{"compound": "orthorhombic silicon phosphide", "space_group": "Cmc2_1, orthorhombic", "experimental value": "formation enthalpy -15 kcal/mol", "method": "the RPA on formation and cohesion (on r2SCAN's orbitals)", "cohesive energy by the RPA [eV per atom]": 4.09, "formation energy by the RPA [eV per atom]": -0.18}
{"compound": "ScMgNi5 intermetallic", "space_group": "R3m, rhombohedral", "method": "DFT-r2SCAN", "remark": "the magnetic order is undecided", "largest atomic moment [μB]": 0.84, "magnetisation [T]": 0.08, "size of the spin polarisation at Fermi level [%]": 19, "lead of parallel spins over the best other order [meV per magnetic atom]": 0.0}
{"compound": "zirconium titanium manganese silicide (ZrTi3Mn6Si2)", "space_group": "P3m1, trigonal", "system": "(0001)-oriented surface", "method": "DFT-r2SCAN", "surface energy [J/m2]": 2.31}
{"compound": "titanium oxide (Ti3O4)", "space_group": "Pmmm, orthorhombic", "method": "r2SCAN+U", "density [g/cm³]": 4.57, "energy above competing phases [meV/atom]": 71}
{"compound": "yttrium boride (Y3B2)", "space_group": "P2_1/m, monoclinic", "method": "DFT-r2SCAN", "density [g/cm³]": 4.74, "energy above competing phases [meV/atom]": 37, "cohesive energy [eV/atom]": 5.29, "states at Fermi level [per eV per atom]": 0.51}
{"compound": "V5Mn4C2", "space_group": "I4/mmm", "method": "DFT-PBEsol", "formation energy [eV/atom]": -0.35}
{"compound": "NaRh2NbO6", "space_group": "P63/m", "method": "DFT-r2SCAN", "net magnetic moment [μB/atom]": 0.00}
{"compound": "MoSbS4", "space_group": "P3, trigonal", "method": "r2SCAN+rVV10", "formation energy [eV/atom]": -0.57}
{"compound": "TiRu2O7", "space_group": "P42/mnm", "method": "r2SCAN+rVV10", "net magnetic moment [μB/atom]": 0.00}
{"compound": "MgRu5 intermetallic", "space_group": "C2/m, monoclinic", "system": "no spin", "method": "DFT-r2SCAN", "volume [Å³/atom]": 14.3}
{"compound": "gallium molybdenum oxide (Ga2MoO6)", "space_group": "P6_3/mcm, hexagonal", "method": "DFT-r2SCAN", "volume [Å³/atom]": 10.1}
{"compound": "Fe4Al", "space_group": "I4/m", "method": "DFT-r2SCAN", "formation energy [eV/atom]": -0.09}
{"compound": "lanthanum molybdenum oxide (LaMoO3)", "space_group": "Pnma, orthorhombic", "method": "DFT-HSE06", "calculated least direct gap [eV]": 2.59, "density [g/cm³]": 7.16, "energy above competing phases [meV/atom]": 46}
{"compound": "ScGaTe2Se", "space_group": "Cmc21", "method": "r2SCAN+rVV10", "density [g/cm³]": 5.13, "energy above competing phases [meV/atom]": 40, "cohesive energy [eV/atom]": 4.04}
{"compound": "LuSbO4", "space_group": "P2/c", "method": "DFT-r2SCAN", "bulk modulus [GPa]": 137}
{"compound": "In3Ti2N5", "space_group": "P3", "method": "DFT-r2SCAN", "net magnetic moment [μB/atom]": 0.00}